Formula & Symmetry & System & Method & Result \\
\hline
α-gallium sesquioxide & R$\bar{3}$c & Zn$_\text{Ga}$, charge state -1 & DFT-HSE06 & zinc–oxygen distance for the 3 closest oxygen neighbors 1.98 Å; Zn–O bond-stretching force constant (3 nearest O neighbours) 5.7 eV/Å²; d(Zn–O) for the 4th–6th nearest O atoms 2.22 Å; radial spring constant between zinc and the 4th to 6th closest oxygen atoms 0.4 eV/Å² \\
c-diindium trioxide & - & Zn$_\text{i}$, charge state +2 & DFT-r2SCAN & zinc–oxygen distance for the 3 closest oxygen neighbors 2.09 Å; Zn–O bond-stretching force constant (3 nearest O neighbours) 2.6 eV/Å²; d(Zn–O) for the 4th–6th nearest O atoms 2.29 Å; radial spring constant between zinc and the 4th to 6th closest oxygen atoms -0.5 eV/Å²; nearest-neighbor Zn–In distance 2.60 Å; radial force constant of the shortest Zn–In pair 6.1 eV/Å² \\
alpha-Al2O3 & R-3c & Zn on Al's site, charge -1 & DFT-r2SCAN & zinc–oxygen distance for the 3 closest oxygen neighbors 1.94 Å; Zn–O bond-stretching force constant (3 nearest O neighbours) 8.1 eV/Å²; d(Zn–O) for the 4th–6th nearest O atoms 2.19 Å; radial spring constant between zinc and the 4th to 6th closest oxygen atoms 1.1 eV/Å² \\
ZnInGaO4 & R3m & ordered model & DFT-HSE06 & nearest-neighbor Zn–O distance 1.98 Å; radial force constant of the shortest Zn–O pair 5.2 eV/Å²; 2nd to 4th shortest Zn–O interatomic distance 2.00 Å; bond-stretching force constant between zinc and each of its 2nd to 4th closest oxygen atoms 4.9 eV/Å²; distance between Zn and its 5th closest O neighbour 2.54 Å; spring constant along the line from zinc to the 5th closest oxygen atom -0.8 eV/Å² \\